DFT results

Compound & Case & Method & Remark & Result \\
\hline
BaTiO3/Ag0.5K0.5NbO3 heterojunction, pseudomorphic on Ag0.5K0.5NbO3(001) & - & a dielectric-dependent hybrid+SOC & this method failed a lab check: barrier for electrons & conduction band discontinuity ΔE$_c$ (positive if higher in Ag0.5K0.5NbO3) -0.419 eV \\
R-3m PtCoO2(01-12) on P63mc InN(11-20) & - & r2SCAN+rVV10 & this method failed a lab check: work of separation & W$_{sep}$ 1.83 J/m^2 \\
La in place of Ti at the interface of C49-TiSi2(131) on Si(111) & 0.65×10¹⁴ per cm² & r²SCAN & an idealized interface; this method failed its lab check & segregation energy from bulk C49-TiSi$_2$ -3.56 eV; electron barrier change due to interface doping, Φ$_{Bn}$(doped) − Φ$_{Bn}$(clean) -0.05 eV \\
film of ErSi on SiGe(110) & - & r²SCAN & - & energy per unit interface area 0.94 J/m^2 \\
Fm-3m Ni(111) on Pnnm In4Se3(010) & - & r2SCAN+rVV10 & this method failed a lab check: work of separation & W$_{sep}$ 0.95 J/m^2 \\
BaO(001) with a Sb(0001) overlayer & - & r2SCAN+rVV10 & this method failed its lab check & W$_{sep}$ 0.44 J/m^2; work of adhesion (capped at twice the metal surface energy) 0.44 J/m^2 \\
Im-3m Fe(110) on P21/c XeF4(10-2) & - & r2SCAN+rVV10 & - & shortest nearest-neighbor distance across the interface 1.93 angstrom; interfacial dipole shift -3.34 eV \\
Im-3m Mo(110) on P63/mmc CaIn2P2(0001) & - & r2SCAN+rVV10 & - & shortest nearest-neighbor distance across the interface 2.77 angstrom; interfacial dipole shift 0.15 eV \\